PBEsol with the coupling to phonons gives CaNiN [P4₂/mmc] a Sommerfeld constant γ of 3.28 mJ/(mol K²).

DFT (r2SCAN) gives Bi₅O₇I [Ibca] a K_0 of 25 GPa.